{"compound": "Ru2FeNiAl4", "space_group": "P4mm", "method": "LAK", "remark": "doubtful: it includes the strain energy of another functional's geometry", "ΔEf [eV/atom]": -0.6}
{"compound": "LaZnGa", "space_group": "Ima2", "method": "LDA", "remark": "doubtful: it includes the strain energy of another functional's geometry", "ΔEf [eV/atom]": -0.5}
{"compound": "Ti5Si", "space_group": "Cmmm", "method": "r²SCAN", "ΔEf [eV/atom]": -0.3}
{"compound": "AgNiIn2", "space_group": "P3m1", "method": "LDA", "remark": "doubtful: it includes the strain energy of another functional's geometry", "ΔEf [eV/atom]": 0.2}
{"compound": "Ba4HfSn2RuO12", "space_group": "R-3m", "method": "r²SCAN", "ΔEf [eV/atom]": -2.7}
{"compound": "SrCdO2", "space_group": "P4/mmm", "method": "LDA", "remark": "doubtful: it includes the strain energy of another functional's geometry", "ΔEf [eV/atom]": -2.1}
{"compound": "SrNiGa3", "space_group": "I4mm", "method": "r²SCAN", "ΔEf [eV/atom]": -0.5}
{"compound": "Y4AlSb5", "space_group": "I4/m", "method": "MACE-MPA-0 (machine-learned potential)", "ΔEf [eV/atom]": -0.8}